Relaxed structures from a DFT study of an N vacancy near the interface of HfO2 on GaN(0001)

They can include metastable forms and reference structures, such as a clean host or a free molecule. Learned potentials proposed many of the starting structures, and made any amorphous part.

A periodic cell (Ga150H8Hf72N149O146, charge -1), relaxed in HSE06:
525
Lattice="11.037 11.47 0 -11.92 11.47 0 0.3635 -0.1144 23.3649" pbc="T T T"
N -2.529 2.569 0.076
N 2.619 3.801 0.13
N -0.574 4.65 0.127
N -6.57 6.391 0.123
N -1.115 7.881 0.142
N -10.483 10.23 0.124
N 0.99 10.356 0.099
N -5.197 11.9 0.083
N 6.279 11.914 0.093
N -2.971 14.098 0.097
N -6.148 14.874 0.072
N 5.35 14.873 0.085
N 2.125 15.478 0.121
N -1.68 19.34 0.102
N 0.554 1.534 0.19
N 4.723 6.473 0.191
N -4.443 8.643 0.217
N 6.975 8.639 0.229
N -7.288 9.329 0.222
N 4.175 9.448 0.209
N 0.125 13.131 0.198
N -0.962 16.216 0.153
N 1.407 18.499 0.175
N -3.447 5.653 0.28
N -2.14 10.947 0.328
N 9.312 10.902 0.346
N -3.966 17.136 0.294
Ga 1.283 5.281 0.412
N -8.231 12.389 0.394
N 3.229 12.515 0.377
Ga 4.332 4.587 0.709
Ga -2.61 9.085 0.74
Ga 3.939 16.054 0.724
Ga 0.106 19.886 0.712
Ga -3.12 20.528 0.738
Ga -0.738 2.873 0.833
Ga -3.907 3.796 0.774
Ga -1.601 6.104 0.827
Ga 0.753 8.487 0.761
Ga -5.62 10.081 0.845
Ga -8.671 10.56 0.778
Ga 2.795 10.667 0.766
Ga -3.437 12.336 0.783
Ga 8.042 12.307 0.798
Ga -1.202 14.42 0.837
Ga -4.387 15.274 0.781
Ga 0.805 16.745 0.813
Ga -2.12 17.586 0.828
Ga -4.824 6.868 0.95
Ga 3.312 7.769 0.913
Ga 5.85 10.113 0.858
Ga -6.532 13.113 0.865
Ga 4.961 13.126 0.879
Ga -9.677 13.585 0.923
Ga 1.8 13.712 0.918
Ga 3.134 19.076 0.905
Ga 6.551 6.879 0.969
Ga -0.338 11.447 0.985
Ga -0.792 22.819 1.002
N 1.37 5.358 2.607
N 4.441 4.584 2.713
N -2.591 9.15 2.731
N 4.005 16.055 2.726
N 0.065 19.86 2.719
N -3.047 20.604 2.739
N -0.793 2.999 2.791
N -3.893 3.821 2.751
N -1.692 6.113 2.776
N 0.502 8.43 2.763
N -5.649 9.983 2.801
N 5.824 9.994 2.811
N -8.75 10.656 2.773
N 2.726 10.7 2.765
N -3.451 12.245 2.753
N 8.029 12.238 2.765
N -6.541 13.019 2.803
N 4.943 13.028 2.812
N -1.25 14.492 2.807
N -4.354 15.294 2.758
N 0.908 16.796 2.776
N -2.155 17.578 2.787
N 3.142 19.092 2.831
N -4.805 6.862 2.854
N 6.647 6.865 2.866
N 3.57 7.659 2.851
N -0.375 11.444 2.885
N -9.66 13.711 2.85
N 1.826 13.75 2.851
N -0.821 22.873 2.898
Ga 2.667 4.085 3.327
Ga -0.347 4.82 3.34
Ga -2.568 2.544 3.411
Ga -3.442 5.593 3.424
Ga 4.859 6.351 3.414
Ga 1.787 7.106 3.377
Ga -1.25 7.906 3.384
Ga -4.342 8.675 3.409
Ga 7.118 8.672 3.419
Ga -7.415 9.42 3.411
Ga 4.049 9.442 3.414
Ga -10.497 10.134 3.434
Ga 0.981 10.169 3.441
Ga -2.165 10.928 3.412
Ga 9.303 10.909 3.421
Ga -5.208 11.754 3.424
Ga 6.272 11.757 3.438
Ga -8.307 12.447 3.409
Ga 3.17 12.472 3.414
Ga -3.027 14.019 3.412
Ga -6.137 14.818 3.389
Ga 5.364 14.82 3.395
Ga 2.256 15.548 3.413
Ga -0.845 16.287 3.423
Ga -3.916 17.067 3.429
Ga 4.457 17.811 3.434
Ga 1.356 18.581 3.404
Ga -1.703 19.366 3.39
Ga 0.501 1.739 3.47
Ga 0.058 13.24 3.472
N 2.695 4.072 5.321
N -0.376 4.822 5.336
N -6.119 14.786 5.349
N 0.495 1.758 5.408
N -2.576 2.533 5.375
N -3.46 5.597 5.378
N 4.903 6.36 5.372
N 1.807 7.112 5.357
N -1.266 7.891 5.36
N -4.344 8.654 5.369
N 7.127 8.654 5.378
N -7.428 9.407 5.369
N 4.045 9.422 5.375
N 0.955 10.176 5.395
N -2.152 10.934 5.369
N 9.322 10.927 5.376
N -5.216 11.714 5.37
N 6.263 11.719 5.38
N -8.314 12.459 5.361
N 3.163 12.474 5.367
N 0.055 13.243 5.413
N -3.024 14.005 5.379
N 5.368 14.79 5.353
N 2.266 15.546 5.373
N -0.832 16.297 5.387
N -3.912 17.069 5.384
N 4.475 17.829 5.381
N 1.373 18.587 5.371
N -1.706 19.359 5.363
N 0.512 21.628 5.389
Ga 2.277 2.28 5.958
Ga -0.813 3.055 6.014
Ga -3.899 3.811 5.994
Ga 4.46 4.577 5.968
Ga 1.377 5.334 5.99
Ga -1.686 6.104 5.993
Ga -4.791 6.875 6.004
Ga 6.668 6.873 6.004
Ga 3.574 7.635 5.984
Ga 0.495 8.387 6.005
Ga -2.584 9.155 6.021
Ga 8.888 9.151 6.027
Ga -5.666 9.926 5.998
Ga 5.807 9.929 6.005
Ga -8.755 10.677 5.996
Ga 2.723 10.688 6.004
Ga -0.386 11.447 6.003
Ga 11.093 11.436 5.999
Ga -3.457 12.215 6.012
Ga 8.024 12.215 6.016
Ga -6.547 12.988 5.965
Ga 4.933 12.992 5.973
Ga 1.835 13.749 5.986
Ga -1.265 14.521 6.037
Ga -4.353 15.282 5.994
Ga 4.038 16.049 5.994
Ga 0.933 16.809 6.014
Ga -2.147 17.581 6.016
Ga 3.143 19.101 6
Ga 0.05 19.852 6.022
N 2.279 2.274 7.911
N 4.482 4.573 7.92
N -5.674 9.914 7.949
N -8.762 10.676 7.944
N -6.536 12.968 7.907
N 4.943 12.97 7.914
N 1.837 13.744 7.931
N -4.338 15.274 7.948
N 7.145 15.272 7.947
N 4.048 16.044 7.938
N -0.808 3.052 7.995
N 1.378 5.334 7.965
N -1.699 6.102 7.965
N -4.799 6.876 7.967
N 6.672 6.877 7.97
N 3.575 7.632 7.954
N 0.486 8.387 7.97
N -2.586 9.159 7.981
N 8.891 9.157 7.986
N 5.802 9.917 7.955
N 2.716 10.683 7.951
N -0.386 11.458 7.957
N 11.093 11.453 7.952
N -3.454 12.198 7.966
N 8.026 12.197 7.971
N -1.253 14.522 8.012
N 0.936 16.805 7.982
N -2.149 17.576 7.981
N 3.138 19.097 7.963
N 0.042 19.852 7.981
Ga 2.725 4.05 8.534
Ga -8.304 12.474 8.523
Ga 3.177 12.475 8.538
Ga 5.368 14.748 8.535
Ga -6.118 14.75 8.525
Ga 2.286 15.521 8.545
Ga 0.533 1.754 8.58
Ga -0.382 4.848 8.631
Ga -3.471 5.597 8.579
Ga 4.898 6.357 8.582
Ga 1.817 7.122 8.595
Ga -1.281 7.882 8.636
Ga -4.352 8.663 8.63
Ga 7.123 8.664 8.631
Ga -7.433 9.411 8.592
Ga 4.042 9.411 8.591
Ga 0.939 10.183 8.562
Ga -2.127 10.932 8.637
Ga 9.353 10.93 8.639
Ga -5.23 11.689 8.579
Ga 6.249 11.691 8.586
Ga 0.089 13.225 8.595
Ga -3.033 13.979 8.582
Ga 8.454 13.978 8.578
Ga -0.831 16.321 8.643
Ga -3.922 17.068 8.587
Ga 4.467 17.828 8.592
Ga 1.378 18.593 8.607
Ga 0.498 21.653 8.561
Ga -1.727 19.353 8.651
N -8.281 12.477 10.447
N 2.761 4.035 10.472
N -3.497 5.585 10.532
N -7.448 9.415 10.547
N 4.029 9.415 10.549
N 0.934 10.192 10.499
N -5.22 11.67 10.524
N 6.257 11.673 10.532
N 3.2 12.477 10.461
N -6.106 14.728 10.453
N 5.376 14.725 10.46
N 2.321 15.505 10.481
N -3.943 17.058 10.54
N 0.493 21.663 10.495
N 0.565 1.761 10.557
N -0.373 4.852 10.646
N 4.874 6.356 10.551
N 1.796 7.114 10.581
N -1.291 7.878 10.599
N -4.364 8.674 10.583
N 7.113 8.679 10.584
N -2.103 10.936 10.601
N 9.378 10.935 10.603
N 0.122 13.234 10.569
N -3.032 13.954 10.554
N 8.452 13.951 10.551
N 4.438 17.824 10.558
N 1.356 18.586 10.588
N -1.735 19.348 10.611
N -0.822 16.328 10.656
Ga 2.367 2.266 11.116
Ga -0.804 3.023 11.067
Ga 4.521 4.529 11.109
Ga 1.468 5.278 11.127
Ga -4.81 6.89 11.141
Ga 6.66 6.896 11.134
Ga 0.469 8.443 11.121
Ga -8.773 10.718 11.073
Ga 2.705 10.716 11.081
Ga -6.528 12.961 11.142
Ga 1.927 13.736 11.124
Ga -1.25 14.497 11.07
Ga -4.375 15.253 11.057
Ga 7.11 15.252 11.054
Ga 4.084 15.997 11.114
Ga 1.024 16.748 11.13
Ga 0.027 19.917 11.121
Ga 3.56 7.654 11.184
Ga -0.342 11.446 11.247
Ga 11.14 11.447 11.248
Ga -3.481 12.14 11.165
Ga 7.999 12.137 11.168
Ga 4.952 12.962 11.16
Ga 3.124 19.124 11.187
Ga -1.774 6.118 11.295
Ga -2.601 9.157 11.332
Ga 8.876 9.16 11.339
Ga -5.706 9.938 11.264
Ga 5.77 9.94 11.265
Ga -2.225 17.592 11.316
O -0.882 2.769 12.915
O 2.063 5.265 12.941
H -2.625 9.248 12.887
H 8.848 9.249 12.894
O -8.976 11.02 12.855
O 2.504 11.013 12.866
O -6.558 12.748 12.94
O -1.326 14.254 12.917
O 7.081 15.137 12.924
O -4.398 15.152 12.929
O -7.121 15.704 12.936
O 4.356 15.684 12.937
O 1.614 16.73 12.938
O 2.495 2.386 13.006
O -5.066 6.878 12.982
O 6.405 6.904 12.977
O 0.634 8.606 12.998
O 4.91 12.744 12.96
O 2.064 13.845 13.017
O 0.195 20.089 12.991
O -2.2 6.223 13.073
O 3.386 7.863 13.069
O -5.82 9.914 13.123
O 5.647 9.917 13.126
O -11.584 11.538 13.119
O -0.105 11.539 13.116
O -3.614 12.082 13.088
O 7.861 12.065 13.093
O -2.665 17.708 13.095
O 2.954 19.322 13.07
Hf 1.538 7.027 13.901
Hf -3.101 13.934 13.909
Hf 8.378 13.92 13.906
Hf 1.092 18.504 13.893
Hf 0.698 1.915 13.978
Hf 0.248 13.39 13.979
Hf -5.046 5.084 14.084
Hf -5.488 16.58 14.073
Hf -6.339 8.021 14.179
Hf 5.136 8.044 14.17
Hf -7.987 12.278 14.154
Hf 3.466 12.296 14.165
Hf 3.344 4.326 14.335
Hf -10.239 10.188 14.338
Hf 1.228 10.189 14.334
Hf 2.896 15.8 14.329
O 4.704 6.046 14.606
Hf -4.583 11.065 14.613
Hf 6.884 11.069 14.631
O 4.269 17.491 14.609
O -0.03 5.976 14.702
O -0.479 17.449 14.693
Hf -2.042 6.158 15.012
O -4.663 8.99 14.981
O 6.805 8.995 14.992
Hf -2.482 17.641 15.035
O -2.479 4.069 15.06
O -8.372 10.435 15.145
O -10.019 12.267 15.136
O -2.897 15.557 15.066
O 1.475 3.407 15.171
O 3.075 10.46 15.175
O 1.413 12.263 15.151
O 1.059 14.877 15.173
O -1.449 13.269 15.344
O -1.02 1.808 15.356
O 2.418 5.881 15.441
O -7.937 13.988 15.425
O 1.984 17.367 15.407
O 1.478 8.262 15.485
O -6.326 11.841 15.524
O 5.123 11.855 15.539
O -4.148 13.181 15.522
O 7.303 13.154 15.509
O 3.523 13.989 15.465
O 1.022 19.751 15.464
O -4.038 6.26 15.553
O -4.483 17.757 15.573
O -5.897 15.552 15.745
O -0.156 10.123 15.792
O 5.582 15.541 15.773
O -0.575 21.629 15.813
O -2.927 10.715 15.859
O 8.53 10.7 15.879
O -7.189 8.354 16.099
O 4.292 8.397 16.105
O -1.791 7.916 16.212
Hf 0.701 4.923 16.341
Hf 0.26 16.394 16.329
O -2.241 19.389 16.275
Hf 7.807 8.825 16.686
Hf -3.623 8.859 16.655
Hf -1.175 11.634 16.671
Hf 10.253 11.624 16.675
Hf -5.902 13.688 16.694
Hf 5.565 13.685 16.693
Hf -7.262 10.354 16.838
Hf -2.097 3.115 16.915
O -1.495 5.241 16.87
Hf 4.191 10.41 16.859
Hf -2.547 14.591 16.914
O -1.905 16.709 16.898
Hf 2.991 7.153 16.977
Hf -9.381 13.623 17.014
Hf 2.536 18.568 17.003
O -5.234 10.144 17.141
O 6.223 10.168 17.147
Hf 2.061 13.689 17.058
Hf -0.013 8.559 17.182
Hf -0.419 20.046 17.196
O 4.574 5.786 17.274
O 4.228 17.325 17.322
O 2.394 4.25 17.372
Hf -4.788 5.439 17.42
O 2.002 15.827 17.361
Hf -5.326 16.918 17.399
O 0.338 18.061 17.449
O 0.841 1.175 17.523
O 0.727 6.569 17.528
O -0.488 14.943 17.496
O -0.099 3.572 17.615
O -8.332 11.954 17.646
O 0.429 12.593 17.584
O -4.389 14.944 17.576
O 7.099 14.9 17.576
O 3.111 12 17.713
O -4.521 7.47 17.879
O 6.804 7.492 17.896
O 2.01 8.889 17.886
O 1.627 20.352 17.861
O -2.118 12.882 18.024
O 9.38 12.891 18.046
O -7.453 14.31 18.065
O 3.984 14.299 18.112
O -0.855 10.17 18.182
O -1.33 21.665 18.195
O -5.807 12.374 18.332
O 5.663 12.378 18.346
O 8.14 9.536 18.697
O -3.277 9.56 18.672
Hf 3.724 4.71 18.827
O -7.059 9.818 18.838
O 4.392 9.83 18.844
Hf 3.397 16.206 18.814
O -3.523 17.36 18.844
Hf -1.082 5.59 18.876
O -3.054 5.748 18.869
Hf -1.583 17.169 18.876
O 3.183 6.811 19.032
O -1.117 7.622 19.118
O 2.622 18.177 19.075
O -1.242 19.149 19.122
Hf 0.118 2.23 19.19
Hf -5.108 10.55 19.169
Hf 6.345 10.564 19.184
Hf -0.393 13.713 19.174
O -6.092 16.346 19.233
O 2.307 2.432 19.277
O 1.67 14.212 19.321
O 5.434 16.317 19.253
Hf -7.615 12.645 19.555
Hf 3.897 12.646 19.621
O -1.814 15.224 19.568
O -1.364 3.667 19.654
Hf -3.532 7.58 19.693
Hf -8.622 8.902 19.722
Hf 2.849 8.898 19.721
Hf 7.71 7.594 19.778
Hf 9.62 10.455 19.949
Hf -1.823 10.447 19.95
O 1.818 4.908 20.173
O -9.209 10.672 20.336
O -0.549 12.027 20.317
O -0.125 0.584 20.359
O -5.025 8.89 20.422
O 2.337 10.675 20.387
O -3.566 11.604 20.427
O 7.899 11.609 20.435
O 6.321 8.928 20.498
O -6.219 11.513 20.721
O 5.263 11.549 20.741
O -6.367 13.953 20.658
O 5.124 13.981 20.698
O 0.937 16.597 20.833
O 1.316 7.739 20.852
O 0.951 19.371 20.923
O -2.894 20.127 20.92
O -2.433 8.723 21.026
O 3.477 16.161 20.962
O 4.038 4.666 21.054
O -1.251 5.838 21.078
O -7.445 7.908 21.128
Hf -5.743 15.853 21.116
O -1.846 17.361 21.063
O -4.549 6.453 21.192
O 3.904 7.901 21.215
O -0.274 9.833 21.203
O -3.956 14.836 21.24
Hf 5.742 15.881 21.163
O -5.12 17.92 21.249
O 0.35 2.946 21.26
Hf 2.64 6.325 21.323
O 2.51 12.953 21.314
O -0.267 14.316 21.263
O 7.505 14.872 21.282
Hf -1.059 19.29 21.288
O -0.818 21.332 21.274
Hf -0.638 7.819 21.364
O -8.933 12.876 21.391
Hf 2.315 3.279 21.451
Hf -4.843 12.771 21.475
Hf 6.662 12.814 21.505
Hf 1.679 14.814 21.458
Hf 2.231 17.906 21.483
Hf -10.496 11.389 21.634
Hf 1.003 11.411 21.607
Hf -1.928 15.384 21.642
Hf -1.432 3.871 21.695
Hf -5.667 8.017 22.064
Hf 5.657 8.05 22.178
H -3.195 5.759 22.653
H -1.682 10.836 22.684
H 9.792 10.792 22.704
H -7.939 12.385 22.744
H 3.531 12.499 22.726
H -3.698 17.255 22.669
